We ran PET-OMat-S (machine-learned potential) on NbMoC<sub>2</sub> in P-6m2 and found that its total energy with respect to the P-62m-ordered phase is -14.20 meV/atom.